Computed values

crystal  space group  functional  result
CuZnMnSnSe4  I-4  r²SCAN+rVV10  average self-force constant of Cu 66 N/m; average self-force constant of Zn 88 N/m; average self-force constant of Mn 99 N/m; average self-force constant of Sn 115 N/m; average self-force constant of Se 107 N/m
MnP-type iron arsenide  Pnma, no. 62  r²SCAN  average self-force constant of Fe 161 N/m; average self-force constant of As 171 N/m
scandium gallium oxide (Sc3GaO)  Pm-3m, no. 221  r²SCAN  average self-force constant of Sc 142 N/m; average self-force constant of Ga 81 N/m; average self-force constant of O 185 N/m
thortveitite-type scandium disilicate  -  r²SCAN  average self-force constant of Sc 259 N/m; average self-force constant of Si 722 N/m; average self-force constant of O 317 N/m
copper niobium oxide (Cu3Nb2O8)  P-1, no. 2  r²SCAN  average self-force constant of Cu 202 N/m; average self-force constant of Nb 500 N/m; average self-force constant of O 215 N/m
barium platinum hydride (BaPtH4)  Immm, no. 71  r²SCAN  average self-force constant of Ba 65 N/m; average self-force constant of Pt 366 N/m; average self-force constant of H 98 N/m
KNaGeO3  Pna21  r²SCAN  average self-force constant of K 39 N/m; average self-force constant of Na 63 N/m; average self-force constant of Ge 585 N/m; average self-force constant of O 230 N/m
CaAl2Te4  P4/nbm  r²SCAN+rVV10  average self-force constant of Ca 32 N/m; average self-force constant of Al 135 N/m; average self-force constant of Te 101 N/m